DFT results

At the r2SCAN molecular dynamics level, one impact of a neutral 8 eV He atom on clean (100)-oriented tungsten surface (incident along the normal, on a line that passes 0.35 Å from W 1.5 Å below the top and 1.87 Å from W 3.1 Å below the top, slab at 0 K, depths below the host's highest atom, negative above it) (remark: one trajectory, not a mean) shows a ΔPE at 88.5 fs of 0.62 eV.

At the optB88-vdW//r2SCAN+rVV10 level, the reaction SiMe3(OMe) → SiMe3* + OMe* (SiMe3(OMe) = methoxytrimethylsilane) on bare Cu(111) (0.88 nm² cell) (remark: not checked against measurements) shows an E(adsorbed products) − E(separated reactants) of 0.16 eV.